Computed values

According to PBEsol, Cu2ZrSr (space group P4/mmm) (remark: without LO-TO splitting) has a highest Γ-point phonon frequency of 170 cm⁻¹.
According to PBEsol, Ir6Hf2C (space group Fm-3m) has a compression modulus of 310 GPa.
According to HISS, ordered W0.5Mo0.5Pd2 (space group P4/mmm) has a theoretical band gap of 0.00 eV.
At the r2SCAN level, BAl4Sb5 (space group I-4) shows a static dielectric constant of 12.2.
At the r2SCAN level, Cu3PS4 (space group Pmn21) (-1% biaxial strain in the (010) plane) shows a lowest zone-centre optic mode frequency (negative when imaginary) of 68.05 cm⁻¹, an average electronic part of the relative permittivity of 8.670 and a long-wavelength index of refraction (isotropic average) of 2.945.
According to r²SCAN+SOC, CsSnGaCl6 (space group P312) has a V/N of 34.9 A^3/atom.
According to optPBE-vdW, MgAs2 (space group Pna21) has an enthalpy of formation of -0.32 eV/atom.
At the vdW-DF3-opt2 level, SnNi3N (space group Pm-3m) (under biaxial strain of +3% in the (111) plane) shows a V/N of 11.9 A^3/atom.
At the r2SCAN level, ordered ZnGe0.5Si0.5Sb2 (space group I-4) shows an enthalpy of formation of -0.04 eV/atom.
At the PBEsol level, ordered In0.25Ga0.75As0.5Sb0.5 (space group Amm2) (pressure: 4 GPa) shows a lowest zone-centre optic mode frequency (negative when imaginary) of 29.29 cm⁻¹.
At the LDA level, Ta2CO (space group P-3m1) shows an enthalpy of formation of -1.08 eV/atom.
At the optB86b-vdW level, Al2InGaTe2SeS (space group Cm) shows a directionally averaged hole effective mass (harmonic mean) of 0.433 mₑ.
According to vdW-DF-cx, RhWV2 (space group P4/mmm) (lattice parameters set to Ti2WRh values) has a density of states N(E) averaged over approximately EF ± 0.2 eV of 1.180 states/eV per atom and a ⟨vF⟩ of 2.224 10⁵ m/s.
According to mBEEF, Mg3Ba (space group P6_3/mmc) has a V/N of 34.0 A^3/atom.
At the PBEsol level, Pd4Au (space group C2/m) (remark: doubtful: it relaxed to a cell whose proportions differ from the given one's by over 8%) shows a compression modulus of 198 GPa.
According to PET-OMat-S (machine-learned potential), FeWV2Ta2 (space group P4mm) has a lowest zone-centre optic mode frequency (negative when imaginary) of 65.49 cm⁻¹.